Calculations on Al substituting for Nb (Al$_\text{Nb}$) in Ir1 Nb1 (P4/mmm) (x_Al = 6.25%) with r2SCAN+SOC yield a density of states within about 0.4 eV of the Fermi energy of 0.784 states/eV per atom.

Calculations on the (11-20) surface of ZrNbCAs (P-3m1) (8.4 Å film) with r2SCAN meta-GGA yield a mean NN distance of 2.300 angstrom, a vertical distance between the film's topmost and bottommost nuclei of 7.419 angstrom and a shortest interatomic distance of 2.116 angstrom.

With vdW-DF3-opt1, we obtain for BaPt3 (R-3m) (remark: doubtful) an average electron speed at the Fermi level of 5.689 10⁵ m/s.

With HSE06 hybrid DFT, we obtain for Se substituting for Br (Se$_\text{Br}$) in Br2 I4 Sn3 (P-3m1) (x_Se = 25%) (remark: doubtful) a net magnetic moment of the simulation cell (spin only) of 1 μB.

With HSE12s, we obtain for a neutral vacant Zr site (Va$_\text{Zr}$) in Ge1 Si2 Ti3 Zr3 (P31m) (supercell of 27 atoms) a density of states within about 0.4 eV of the Fermi energy of 0.593 states/eV per atom.

With HSE06 hybrid DFT, we obtain for Hg substituting for Li (Hg$_\text{Li}$) in C2 Li1 Lu1 O6 (R-3) (1 of 4 replaced) (remark: doubtful) a computed widest band gap in the vicinity of the Fermi level of 2.717 eV.

With r2SCAN meta-GGA, we obtain for Mg2 Ti1 Zr2 (I4/mmm) a computed electronic band gap of 0.00 eV.

With HSE06 hybrid DFT, we obtain for Co1 Ge2 Ti2 (100) (P4/mbm) (film 9.1 angstroms in thickness) a workfunction of 4.04 eV.

Calculations on indium(I) selenide (001) (Cmcm) (film 9.0 angstroms in thickness) with HSE06 hybrid DFT (remark: doubtful: it includes the strain energy of another functional's geometry) yield a surface formation energy of 0.25 J/m2.

Calculations on Ge1 Mg1 O4 Zn1 (Imma) with DFT-LDA yield a computed electronic band gap of 1.99 eV.

With mBEEF, we obtain for Mn substituting for Li (Mn$_\text{Li}$) (3-fold site) in Li2 O6 Te1 Ti1 (R3) (1 of 8 replaced) (remark: doubtful: the moment doesn't fit the electron count, so bands are partly filled on this k-mesh) a net magnetic moment of the simulation cell (spin only) of 4.889 μB and a largest single-site spin moment (m$_{max}$) of 4.508 μB.

Calculations on As1 Ni4 P3 Yb2 (Amm2) with DFT (PBEsol) (remark: doubtful: it relaxed to a cell whose proportions differ from the given one's by over 8%) yield a density of states within about 0.4 eV of the Fermi energy of 1.937 states/eV per atom, a shear modulus (VRH average) of 71.16 GPa, an E$_{Hill}$ of 182.4 GPa, a Γ-point frequency of the computational cell's topmost phonon branch of 400.2 cm-1, a ΔH$_{mix}$ relative to YbNi$_{2}$P$_{2}$ (I4/mmm) and YbNi$_{2}$As$_{2}$ (I4/mmm) of 5.714 meV atom⁻¹ and a VRH Poisson's ratio of 0.282.